DFT results

* CsLiCuF4 (space group P4/mmm): PET-OMat-S (machine-learned potential) mean atomic volume 16.6 Å3/atom
* MgZnO2 (space group R3m), (10-10)-plane biaxial strain: +1%: rigid-ion Morse (force field) E(ε) − E(0) 1.187 meV/atom, avg. in-plane stress (+ = tension) 1.600 GPa
* cubic strontium tin oxide: PBEsol0 computed band gap 3.39 eV [experiment: SrSnO3 (Pnma): optical gap = 3.88 eV (298 K, direct allowed transition, undoped, UV-visible absorption)]
* HfCr2P12 (space group C2/c): DFT (PBE) total magnetic moment per atom 0.15 μB/atom
* MoP (space group P-6m2), -1% uniaxial strain along [11-20]: DFT (PBE) lowest optical phonon frequency at Γ (imaginary shown as negative) 390.5 cm-1
* GeAs2S2Te2 (space group R3m): rVV10 formation energy from the elements -0.13 eV per atom
* Mn2IrCoGe2 (space group P-6m2), (0001)-plane biaxial strain: +2%: DFT (PBE) total magnetic moment per atom 1.02 μB/atom
* AgIn3 (space group I4/mmm), (001)-plane biaxial strain: -2%: DFT (PBEsol) electronic DOS in a window of about ±0.2 eV centered on the Fermi energy 0.416 states/eV per atom, ⟨v_F⟩ 12.49 10⁵ m/s, E(ε) − E(0) 6.184 meV/atom, avg. in-plane stress (+ = tension) -1.704 GPa
* Cd2I3Cl (space group R-3m): vdW-DF-cx (remark: doubtful) hole effective mass (harmonic mean over directions) 0.797 mₑ
* RuNi (space group R-3m): DFT (PBEsol) crystal density 11.03 g/cm^3, ⟨d_NN⟩ 2.556 Å, a 2.588 Å, c-axis lattice parameter 12.44 Å, avg. NN distance at the Ru site (12 neighbors) 2.572 Å
* ScNiP (space group F-43m): DFT (r2SCAN) (remark: without LO-TO splitting) maximum zone-center phonon frequency (no LO-TO splitting) 314 cm-1
* GaAl2Sb3 (space group I-4m2), +0.5% [001] uniaxial strain: DFT (PBE) (remark: without LO-TO splitting) maximum zone-center phonon frequency (no LO-TO splitting) 326 cm-1